First-principles data

| Compound | Symmetry | System | Method | Computed photodiode band gap [eV] |
|---|---|---|---|---|
| RuTi16Zn15O48 | R3 | wavelength: 450, thickness: 1000, diameter: 30, bias: 2, gap: own, bands: semilocal | r2SCANh, with r2SCAN's spin-orbit correction | 2.15 |